Crystal	Space group	System	Method	Remark	Result
NiV	P2₁/m	uniaxial strain ε = +1.6% along [010]	HSE06	without LO-TO splitting	ω_max(Γ) 295 cm^-1
Al₃PdSi₂Y₃	P6̄2m	-	LDA	-	average volume per atom 18.5 Å³ per atom
calcium carbide-III	C2/m	-	vdW-DF3-opt1	-	calculated minimum vertical band gap 2.654 eV
LiSe₂Y	P4/mmm	lattice parameters set to LiYS₂ values	HSE06	-	average distance from each atom to its closest neighbor 2.640 angstrom; Se-site bond length averaged over the 6 nearest neighbours 2.719 angstrom
AlIn₂N₅Sc₂	R3̄m	at a pressure of 4.5 GPa	PET-OMat-S+D3(BJ) (machine-learned potential)	-	mean phonon thermal conductivity κ_ph at a temperature of 300 K 10.99 W/(m K); κ_lat ⊥ c at 300 K 11.91 W/(m K); κ_L along the c axis at 300 K 9.145 W/(m K); mean phonon thermal conductivity κ_ph at 300 K, excluding phonon-isotope scattering 11.00 W/(m K)
W2TaMo3	P4mm	-	PBEsol	-	density ρ 14.67 g/cc; average distance from each atom to its closest neighbor 2.726 angstrom; a-axis length 3.157 angstrom; c-axis lattice parameter 9.502 angstrom; W-site bond length averaged over the 14 nearest neighbours 2.918 angstrom
BiInSe₂	R3m	-	r²SCAN	-	formation enthalpy -0.41 eV per atom
Cl₄CsInK₂	P2/m	-	LDA	-	average volume per atom 30.6 Å³ per atom
Ag₄Sb₂Sr	R3̄m	-	r²SCAN	-	frequency of the lowest Γ-point optical mode (negative values denote imaginary frequencies) 41.55 cm^-1
AlLaAgIn	F-43m	-	PET-OMAD-S (machine-learned potential)	-	formation enthalpy -0.23 eV per atom
Al₁₀NbTa	P312	-	r²SCAN	-	average volume per atom 16.0 Å³ per atom
CrRh5	Cmmm	-	r²SCAN	-	magnetic moment per atom 0.13 μB/atom
As₃Ca₂Ge₄P	Pm	-	rVV10	-	bulk modulus B_0 45 GPa
BrClMg₂S₄Sb₂	Cm	-	HSE06	-	average nearest-neighbor distance around Br (CN = 2) 2.660 angstrom; average nearest-neighbor distance around Cl (CN = 2) 2.477 angstrom
CdHgSe₄Zn₂	P4̄2m	+3% shear deformation between [110] and [001]	PBEsol	without LO-TO splitting	ω_max(Γ) 204 cm^-1
Co₂GeSiV₂	P4̄m2	-	B3PW91	-	calculated band gap 1.89 eV
Cl₄Cs₂F₂Se	I4/mmm	-	PBEsol	-	hole effective mass m_h* harmonically averaged over directions 1.823 m₀
In7P2As2Sb3	I-4m2	-	SCAN+rVV10	-	average volume per atom 29.8 Å³ per atom
Au₃Ni	P4/mmm	-	PBEsol	without LO-TO splitting	ω_max(Γ) 218 cm^-1
half-Heusler AsCdNa	-	-	PBEsol	without LO-TO splitting	ω_max(Γ) 204 cm^-1
BaCaSr₂Te₄	P2/m	(100) biaxial strain, ε = -0.5%	PBEsol	-	frequency of the lowest Γ-point optical mode (negative values denote imaginary frequencies) 45.39 cm^-1; direction-averaged optical dielectric constant 6.450; directionally averaged long-wavelength refractive index 2.540
CoGeTa	P4/nmm	uniaxial strain ε = -0.75% along [001]	PBEsol	-	calculated band gap 0.00 eV
Ti3VC2	R-3m	-	N12	-	formation enthalpy -0.61 eV per atom
Ge₅P₆Pb	Cm	-	r²SCAN	doubtful: it includes the strain energy of another functional's geometry	formation enthalpy 0.07 eV per atom
C₂Ge₆PbSi₇	Imm2	uniaxial strain ε = +0.8% along [001]	HSE06	-	calculated band gap 0.00 eV
strontium hexafluorozirconate (SrZrF₆)	Fm3̄m	-	PBEsol	-	isotropic Poisson ratio (VRH) 0.335
InGa3Te3S	P3m1	-	rVV10	-	average volume per atom 30.7 Å³ per atom
TaZn₅	P6̄2m	lattice parameters set to TaAu₅ values	HSE06	-	average DOS within approximately ±0.2 eV of the Fermi level 0.657 states/eV per atom
CsHSn	Ama2	-	BEEF-vdW	without LO-TO splitting	ω_max(Γ) 1443 cm^-1
Ga₂PSb	C2/m	-	HSE12s	-	frequency of the lowest Γ-point optical mode (negative values denote imaginary frequencies) 57.26 cm^-1
Pt₂SiTi₃	P4/mmm	-	r²SCAN	without LO-TO splitting	ω_max(Γ) 364 cm^-1
MoNiSi₃Zr	Amm2	-	r2SCAN+rVV10	doubtful: it includes the strain energy of another functional's geometry	formation enthalpy -0.45 eV per atom